formula  system  method  remark  ionic polarization from formal charges [μC/cm²]
perovskite CaTiO3 with 1 La for Ca and 1 Sc for Ti in 8 formula units  one quasi-random cell, stress-free, space group P1, pseudocubic axes a ≤ b ≤ c  r2SCAN+rVV10  not checked against measurements; the perovskite cell's tilts and polarity may come from its cation order; functionals disagree on how polar it is; the cell is polar, so this may be a frozen ferroelectric's response; includes local shifts around the defects  6.0
rutile-type TiO2 with 1 La and 1 P substituted on the Ti sublattice per 16-formula-unit cell  lowest arrangement found, stress-free, space group P1, the ideal rutile cell's axes a ≤ b  r2SCAN+rVV10  not checked against measurements; the rutile cell is partly reconstructed; the rutile cell can't hold a distortion that may lower it; the cell is polar, so this may be a frozen ferroelectric's response; undoped rutile TiO2 comes out much too soft; includes local shifts around the defects  34.5
PbTiO3 crystallized in a perovskite lattice  (110) film at -2% biaxial strain, space group Pm, pseudocubic axes a ≤ b  LDA  not checked against measurements; the cell is polar, so this may be a frozen ferroelectric's response; one mode may be slightly unstable  43.0
perovskite-phase SrTiO3 with Ca occupying 6 of the Sr sites and Zr occupying 6 of the Ti sites in 8 formula units  one quasi-random cell, stress-free, space group P1, pseudocubic axes a ≤ b ≤ c  LDA  not checked against measurements; the perovskite cell's tilts and polarity may come from its cation order; the cell is polar, so this may be a frozen ferroelectric's response; omits the quantum motion that keeps real SrTiO3 non-polar; includes local shifts around the defects  8.1
perovskite-phase BaZrO3 with Zn occupying 1 of the Zr sites and La occupying 2 of the Ba sites in 8 formula units  lowest arrangement found, stress-free, space group P1, pseudocubic axes a ≤ b ≤ c  r2SCAN+rVV10  not checked against measurements; the cell is polar, so this may be a frozen ferroelectric's response; includes local shifts around the defects  6.4
perovskite-phase SrZrO3 with 2 lanthanum substituted for strontium and 1 strontium vacancy for every 8 formula units  lowest arrangement found, stress-free, space group Pm, pseudocubic axes a ≤ b ≤ c  r2SCAN+rVV10  not checked against measurements; the cell is polar, so this may be a frozen ferroelectric's response; includes local shifts around the defects  3.8
rutile-type TiO2 with 2 substitutional Al on the Ti sublattice and 1 vacancy on the O sublattice per 8-formula-unit cell  lowest arrangement found, (101) film strained 50% of the way to the lattice of IrO2, space group P1, the ideal rutile cell's axes  LDA  not checked against measurements; the film keeps a shear from its dopants' order; undoped rutile TiO2 comes out much too soft; includes local shifts around the defects  11.4
a (110) superlattice of perovskite BaTiO3 and BaSnO3  2 and 2 cation planes in turn, stress-free, space group Pma2, pseudocubic axes a ≤ b  PBEsol  not checked against measurements; the cell is polar, so this may be a frozen ferroelectric's response  12.6
anatase-phase TiO2 in which 2 Y and 1 Mo replace Ti atoms in a cell of 16 formula units  lowest arrangement found, stress-free, space group P1, the ideal anatase cell's axes a ≤ b  r2SCAN+rVV10  not checked against measurements; the cell is polar, so this may be a frozen ferroelectric's response; includes local shifts around the defects  7.7
perovskite-phase SrTiO3 with Ba occupying 6 of the Sr sites and Zr occupying 6 of the Ti sites in 8 formula units  one quasi-random cell, stress-free, space group Cm, pseudocubic axes a ≤ b ≤ c  PBEsol  not checked against measurements; the cell is polar, so this may be a frozen ferroelectric's response; omits the quantum motion that keeps real SrTiO3 non-polar; includes local shifts around the defects  8.6
(110)-oriented SrTiO3/CaTiO3 perovskite superlattice  3 and 1 cation planes in turn, stress-free, space group Pnc2, pseudocubic axes a ≤ b  r2SCAN+rVV10  not checked against measurements; the cell is polar, so this may be a frozen ferroelectric's response; omits the quantum motion that keeps real SrTiO3 non-polar  15.9
rutile-type TiO2 with 3 Ta and 1 Li substituted on the Ti sublattice per 16-formula-unit cell  lowest arrangement found, stress-free, space group Cm, the ideal rutile cell's axes a ≤ b  LDA  not checked against measurements; the rutile cell can't hold a distortion that may lower it; functionals disagree on how polar it is; the cell is polar, so this may be a frozen ferroelectric's response; undoped rutile TiO2 comes out much too soft; includes local shifts around the defects  1.9
perovskite BaTiO3 with 1 Na for Ba and 1 F for O in 8 formula units  lowest arrangement found, stress-free, space group P1, pseudocubic axes a ≤ b ≤ c  PBEsol  not checked against measurements; functionals give different space groups; the cell is polar, so this may be a frozen ferroelectric's response; includes local shifts around the defects  20.8
perovskite BaTiO3:K with 2 K on Ba sites and 1 O vacancy in a 8-formula-unit supercell  lowest arrangement found, stress-free, space group Cm, pseudocubic axes a ≤ b ≤ c  LDA  not checked against measurements; the cell is polar, so this may be a frozen ferroelectric's response; includes local shifts around the defects  17.6
Ruddlesden-Popper Sr5Ti4O13 with 1 La for Sr and 1 Al for Ti in 2 formula units  lowest arrangement found, stress-free, space group P1, the ideal Ruddlesden-Popper cell's axes a ≤ b  PBEsol  not checked against measurements; functionals disagree on whether it's polar; the cell is polar, so this may be a frozen ferroelectric's response; includes local shifts around the defects  2.0
Pb-alloyed CaTiO3 perovskite with 6 Pb on the Ca sublattice per 8 formula units  one quasi-random cell, stress-free, space group Pmm2, pseudocubic axes a ≤ b ≤ c  r2SCAN+rVV10  not checked against measurements; functionals give different forms of the perovskite cell; the cell is polar, so this may be a frozen ferroelectric's response; includes local shifts around the defects  68.6
rock-salt BaO with 2 Ca for Ba in 16 formula units  one quasi-random cell, stress-free, space group Fmm2, pseudocubic axes a ≤ b ≤ c  PBEsol  not checked against measurements; functionals disagree on whether it's polar; the cell is polar, so this may be a frozen ferroelectric's response; includes local shifts around the defects  10.4
perovskite SrHfO3 with 1 Bi for Sr and 1 K for Sr in 8 formula units  lowest arrangement found, stress-free, space group Pm, pseudocubic axes a ≤ b ≤ c  r2SCAN+rVV10  not checked against measurements; the cell is polar, so this may be a frozen ferroelectric's response; includes local shifts around the defects  6.3
Ruddlesden-Popper Sr4Ti3O10 with 2 La and 2 Na substituting for Sr per 2 formula units  lowest arrangement found, stress-free, space group Pc, the ideal Ruddlesden-Popper cell's axes a ≤ b  PBEsol  not checked against measurements; the Ruddlesden-Popper cell can't hold tilts that may lower it; the cell is polar, so this may be a frozen ferroelectric's response; its symmetry isn't settled; includes local shifts around the defects  4.6